Simulation summary

breakdown of Ru(C$_{2}$H$_{5}$)(CO)$_{2}$ already adsorbed on ruthenium (10$\bar{1}$1) into Ru(CO)$_{2}$* and C$_{2}$H$_{5}$* by optB88-vdW//rev-vdW-DF2 (remark: the same calculation in rev-vdW-DF2 missed its lab check; the barrier may be far too high, as the path may not begin at the reactant's lowest pose) → activation barrier from the adsorbed reactant 0.52 eV
Cl atom transfer from adsorbed Al(CH$_{3}$)$_{2}$Cl to the Al-terminated θ-CuAl$_{2}$(001) surface, leaving Al(CH$_{3}$)$_{2}$* by optB88-vdW//rev-vdW-DF2 (remark: the same calculation in rev-vdW-DF2 missed its lab check) → activation barrier from the adsorbed reactant 0.42 eV, energy of the transition state relative to the gas-phase reactant -0.97 eV
Mo(CO)$_{2}$* → Mo(CO)* + CO* on the Mo/N-terminated β-Mo$_{2}$N(001) surface by r²SCAN+rVV10//rev-vdW-DF2 (remark: the same calculation in rev-vdW-DF2 missed its lab check; the surface itself rearranges; the saddle has no imaginary mode on a rigid slab) → activation barrier from the adsorbed reactant 1.04 eV
the reaction SiH2Cl2* → SiH2Cl* + Cl* on Si-terminated TiSi(210) (axes b < c < a) by optB88-vdW//rev-vdW-DF2 (remark: the same calculation in rev-vdW-DF2 missed its lab check; it probably has a faster way to split) → activation barrier from the adsorbed reactant 0.16 eV, energy of the transition state relative to the gas-phase reactant -1.29 eV
reaction Rh(hfac)(CO)2* → Rh(hfac)(CO)* + CO* on Rh(211), hfac: hexafluoroacetylacetonate by rev-vdW-DF2 (remark: this method missed its lab check) → activation barrier from the adsorbed reactant 0.12 eV, energy of the transition state relative to the gas-phase reactant -3.77 eV
the reaction RuHCl(CO)3* → RuCl(CO)3* + H* on Al-terminated RuAl(100) by optB88-vdW//rev-vdW-DF2 (remark: the same calculation in rev-vdW-DF2 missed its lab check; the barrier may be too low, as DFT didn't follow the whole path) → activation barrier from the adsorbed reactant 0.58 eV
*AlH(CH$_{3}$)$_{2}$Cl → *AlH(CH$_{3}$)Cl + *CH$_{3}$ on the Al-terminated (110) facet of Al$_{3}$Ti by optB88-vdW//rev-vdW-DF2 (remark: the same calculation in rev-vdW-DF2 missed its lab check; the saddle is mainly another motion than the bond's breaking) → activation barrier from the adsorbed reactant 0.30 eV
dissociation of adsorbed H$_{2}$O into adsorbed OH and H on O-covered, Si-terminated tetragonal MoSi$_{2}$(112) (14.5 O nm⁻²), 1.24 nm² surface supercell by r²SCAN+rVV10//rev-vdW-DF2 (remark: the same calculation in rev-vdW-DF2 missed its lab check on clean surfaces' barriers; the surface itself rearranges; the layer has a lower arrangement that the search missed; the barrier may be too high, as the path starts above the reactants' lowest state; the layer rearranges into a higher form than its reference, and a lower one may exist; may include a further rebuilding of the surface) → activation barrier from the adsorbed reactant 1.40 eV
the reaction NO* → N* + O* on Al/Ir-terminated IrAl(110) by RPBE//rev-vdW-DF2 → activation barrier from the adsorbed reactant 0.94 eV
CH$_{3}$C(CH)OH* → CH$_{3}$C(CH)O* + H* on Cu(111) by optB88-vdW//rev-vdW-DF2 (remark: the same calculation in rev-vdW-DF2 missed its lab check) → activation barrier from the adsorbed reactant 0.83 eV
the reaction Mo((CH3)3CN)2(N(CH3)2)* → Mo((CH3)3CN)(N(CH3)2)* + (CH3)3CN* on Si-terminated Mo3Si(110) by rev-vdW-DF2 (remark: this method missed its lab check) → activation barrier from the adsorbed reactant 0.81 eV
breakdown of CH$_{2}$C(O)CC(CH)O already adsorbed on iridium (211) into CH$_{2}$C(O)CCO* and CH* by optB88-vdW//rev-vdW-DF2 (remark: the same calculation in rev-vdW-DF2 missed its lab check) → activation barrier from the adsorbed reactant 1.35 eV
dissociation of cyclo[C(CH$_{2}$)CHCHCHCH]* into cyclo[C(CH)CHCHCHCH]* and H* on the Ni-terminated (100) slab of δ-Ni$_{2}$Si (b < a < c) by rev-vdW-DF2 (remark: this method missed its lab check) → activation barrier from the adsorbed reactant 1.22 eV, energy of the transition state relative to the gas-phase reactant -1.51 eV
the reaction Mo((CH3)3CN)2(N(CH3)2)2* → Mo((CH3)3CN)(N(CH3)2)2* + (CH3)3CN* on Mo(111) by r²SCAN+rVV10//rev-vdW-DF2 (remark: the same calculation in rev-vdW-DF2 missed its lab check) → activation barrier from the adsorbed reactant 0.20 eV, energy of the transition state relative to the gas-phase reactant -5.39 eV
dissociation of I from adsorbed SiI$_{3}$OC(CH$_{3}$)(CHC(CH$_{3}$)(O)), leaving SiI$_{2}$OC(CH$_{3}$)(CHC(CH$_{3}$)(O))* with I* also adsorbed, on the Si-terminated (111) facet of CoSi$_{2}$ by r²SCAN+rVV10//rev-vdW-DF2 (remark: the same calculation in rev-vdW-DF2 missed its lab check; a lower, chelated state may have been missed) → activation barrier from the adsorbed reactant 0.40 eV
AlBr$_{2}$Cl* ⟶ AlBr$_{2}$* + Cl* at the Al-terminated (110) facet of γ-phase TiAl by rev-vdW-DF2 (remark: this method missed its lab check) → activation barrier from the adsorbed reactant 0.17 eV, energy of the transition state relative to the gas-phase reactant -1.92 eV
the reaction Ta(CH3)* → Ta(CH2)* + H* on Si-terminated TaSi2(10-12) by rev-vdW-DF2 (remark: this method missed its lab check; the barrier may be too low, as DFT didn't follow the whole path) → activation barrier from the adsorbed reactant 1.04 eV
TiSi$_{2}$(131) surface step CH$_{3}$CH$_{2}$CH$_{3}$(ad) → CH$_{3}$CH$_{2}$CH$_{2}$(ad) + H(ad) (Strukturbericht C54, Si/Ti-terminated, cell edges a < b < c) by r²SCAN+rVV10//rev-vdW-DF2 (remark: the same calculation in rev-vdW-DF2 missed its lab check; the barrier may be too low, as DFT didn't follow the whole path) → activation barrier from the adsorbed reactant 0.91 eV, energy of the transition state relative to the gas-phase reactant 0.16 eV
the reaction Al(acac)(CH3)* → Al(CH3)* + acac* on Al/Rh-terminated RhAl(110), acac: acetylacetonate by r²SCAN+rVV10//rev-vdW-DF2 (remark: the same calculation in rev-vdW-DF2 missed its lab check) → activation barrier from the adsorbed reactant 1.72 eV
the reaction AlH(CH3)2* → Al(CH3)2* + H* on Al-terminated Al3Ta(110) by optB88-vdW//rev-vdW-DF2 (remark: the same calculation in rev-vdW-DF2 missed its lab check; the top lies below the separated reactants or products) → activation barrier from the adsorbed reactant 0.45 eV, energy of the transition state relative to the gas-phase reactant -1.20 eV
reaction Ti(CH3CH(CH3)O)2* → Ti(CH3CH(CH3)O)* + CH3CH(CH3)O* on N/Ti-terminated TiN(100) by RPBE//rev-vdW-DF2 → activation barrier from the adsorbed reactant 1.94 eV
the reaction CH3NHCHC* → CH2NHCHC* + H* on Ni(111) by RPBE//rev-vdW-DF2 → activation barrier from the adsorbed reactant 0.82 eV
reaction Ir(acac)* → Ir(CH3C(O)CHC(CH2)O)* + H* on Si-terminated IrSi(011) (axes b < a < c), acac: acetylacetonate by rev-vdW-DF2 (remark: this method missed its lab check) → activation barrier from the adsorbed reactant 0.68 eV
reaction AlH3(N(CH3)3)* → AlH3* + N(CH3)3* on Al/Ni-terminated NiAl(110) precovered with 1.2 acac per nm², 1.64 nm² cell, acac: acetylacetonate by rev-vdW-DF2 (remark: this method missed its lab check on clean surfaces' barriers; only an estimate, as no saddle converged) → activation barrier from the adsorbed reactant 0.72 eV, energy of the transition state relative to the gas-phase reactant -1.18 eV
*Nb(CO)$_{3}$ → *Nb(CO)$_{2}$ + *CO on the Si-terminated (10$\bar{1}$2) facet of NbSi$_{2}$ by rev-vdW-DF2 (remark: this method missed its lab check) → activation barrier from the adsorbed reactant 0.28 eV
Ta(NH$_{3}$)Br$_{2}$* decomposition to TaBr$_{2}$* and NH$_{3}$* over the N-terminated (10$\bar{1}$1) facet of epsilon-TaN by optB88-vdW//rev-vdW-DF2 (remark: the same calculation in rev-vdW-DF2 missed its lab check) → activation barrier from the adsorbed reactant 0.58 eV
the reaction Al(C2H5)Cl* → Al(C2H5)* + Cl* on Al/Sc-terminated Al3Sc(111) by RPBE//rev-vdW-DF2 → activation barrier from the adsorbed reactant 0.15 eV
breakdown of CH$_{2}$NH already adsorbed on cobalt (0001) into CH$_{2}$* and NH* by rev-vdW-DF2 (remark: this method missed its lab check) → activation barrier from the adsorbed reactant 0.84 eV, energy of the transition state relative to the gas-phase reactant -0.69 eV